DFT results

Q: What does optB88-vdW//rev-vdW-DF2 give for CH3CH(CH3)OH(a) → CH3C(CH3)OH(a) + H(a) on Ru(0001) precovered with 1.3 2,3-dimethylbutadiene/nm² (1.59 nm² cell, dmbd: 2,3-dimethylbutadiene) (remark: the same calculation in rev-vdW-DF2 missed its lab check on clean surfaces' barriers)?
A: The barrier height from the adsorbed reactant to the transition state is 0.79 eV.

Task: estimate the r2SCAN+rVV10//rev-vdW-DF2 result for the elementary step CH2CHCHCH2* + * → CH2CHCHCH* + H* on Rh(100) (remark: the same calculation in rev-vdW-DF2 missed its lab check).
Answer: barrier height from the adsorbed reactant to the transition state 0.48 eV and transition-state energy relative to the gas-phase reactant -2.64 eV